First-principles data

r²SCAN+rVV10 run on SrSiAs2 (space group I-42d) finished: m* of holes parallel to the (001) plane = 0.51 m_0, c-axis hole mass m_h,c = 0.19 m_0
r²SCAN+U run on Mn3F10 (manganese fluoride) (space group P-1) finished: effective mass of holes in a direction inclined at 16° to [101] = 0.48 m_0, m_h at 4° to [100] = 0.56 m_0
r²SCAN+rVV10 run on CsSb2 (cesium antimonide) (space group C2/m) finished: hole effective mass along the b axis = 0.19 m_0, m_h at 8° to [100] = 0.40 m_0, hole eff. mass (8° from ab-plane normal) = 2.3 m_0
r²SCAN+rVV10 run on Cs2PbBr2F2 (space group I4/mmm) finished: m* of holes parallel to the (001) plane = 0.69 m_0
r²SCAN+rVV10 run on CsIn2Br3 (space group Pmc21) finished: hole effective mass along [100] = 0.39 m_0, c-axis hole mass m_h,c = 0.75 m_0, hole effective mass along the b axis = 1.9 m_0
r²SCAN+rVV10 run on K4NaCuO2Se (space group P4/mmm) finished: m* of holes parallel to the (001) plane = 3.9 m_0
r²SCAN+rVV10 run on KGe2Cl5 (space group I4/mcm) finished: m* of holes parallel to the (001) plane = 2.6 m_0, c-axis hole mass m_h,c = 3.6 m_0
r²SCAN+U run on NaGdCoWO6 (space group P21) finished: hole mass 14° off the c-axis = 2.9 m_0, hole effective mass along the b axis = 7.0 m_0, hole effective mass at 14° from the a* axis = 12 m_0